Computed values

## AlAs, Li dopant on an Al site (Li_Al), charge state -2
DFT-HSE06 results
shortest Li–As distance around Li (×4): 2.45 Å
k_stretch(Li–As) for the 4 nearest As atoms: 2.9 eV/Å²